Q: What does diffusion Monte Carlo on cohesion (with LDA's fixed nodes, against r2SCAN) give for Ba2MgC6O6N6 (space group R-3)?
A: The correction by diffusion Monte Carlo to the cohesive energy is -0.08 eV per atom.

Q: What does r2SCAN+rVV10 give for tetragonal LiIn3As2S2 (space group No. 115)?
A: The shear modulus is 23 GPa and the Young's modulus is 59 GPa.

Q: What does r2SCAN give for the (0001) surface of ZrMn6GaGe5 (space group P-6m2)?
A: The work function is 5.04 eV.

Task: estimate the r2SCAN result for cubic Y2Ir6B (space group No. 225).
Answer: density 16.15 g/cm³, energy above competing phases -9 meV/atom, cohesive energy 7.06 eV/atom and states at Fermi level 0.40 per eV per atom

Q: What does r2SCAN+DMFT at 600 K give for LaBi3Ni4O12 (space group P1)?
A: The magnetic ions' share of the states at the poorer edge of that gap is 5 %.

Q: What does r2SCAN give for orthorhombic Cs2TeO4 (001) (space group No. 62)?
A: The ionization potential is 5.80 eV.

Q: What does r2SCAN give for orthorhombic Pr4Ga3Ge (space group No. 25) (remark: 4f moments left out; the magnetic order is undecided)?
A: The net moment is 0.12 μB per atom.

Task: estimate the r2SCAN+rVV10 result for tetragonal NaAlS2 (space group No. 122).
Answer: energy of formation -1.41 eV per atom